Calculated properties

Within r2SCAN, Ta$_{5}$Ru in No. 65 (+4.5% uniaxial strain along [100]) is found to have a lattice constant a of 4.858 Å, a lattice constant b of 13.51 Å, a lattice constant c of 3.189 Å, a density of 15.96 g/cm³, a mean distance to the nearest neighbour of 2.728 Å and a shortest distance from Ru to its first shell of neighbours of 2.695 Å.
Within r2SCAN, Y$_{4}$AuZn$_{2}$Al in No. 166 is found to have a density of states within about 0.2 eV of the Fermi level of 0.592 states/eV per atom.
MoVB$_{4}$ in No. 71 was studied in LDA (remark: doubtful: it includes the strain energy of another functional's geometry), where its energy of formation equals -0.56 eV per atom.
BAl$_{3}$N$_{3}$P in No. 38 was studied in PBEsol, where its calculated band gap equals 0.67 eV.
Within PBEsol, NiCrF6 in R-3 (remark: not the ground state) is found to have a volume of 11.5 Å³ per atom.
Ta$_{4}$Nb$_{4}$CoRu in No. 65 was studied in PET-OMat-S (machine-learned potential), where its volume equals 17.0 Å³ per atom.
Within MACE-MPA-0 (machine-learned potential), NbSi2C3 in P63mc is found to have a bulk modulus of 153 GPa.
LiGeP in R3m was studied in HSE06, where its calculated smallest direct gap equals 1.970 eV.
Within DD-RSH-CAM, ordered Hg$_{0.5}$Cd$_{0.5}$S in No. 8 (on the lattice of HgZnS2) (remark: doubtful: a control may not isolate what it is meant to, or may not be quite as described) is found to have a calculated smallest direct gap of 1.880 eV.
ordered AgAlTe$_{0.5}$Se$_{1.5}$ in No. 5 was studied in HSE06, where its calculated band gap equals 2.17 eV.
BiScO2S in P4mm was studied in r2SCAN, where its energy of formation equals -2.19 eV per atom.
InAlSe$_{2}$Te in No. 8 was studied in rVV10, where its density of states within about 0.2 eV of the Fermi level equals 0.105 states/eV per atom.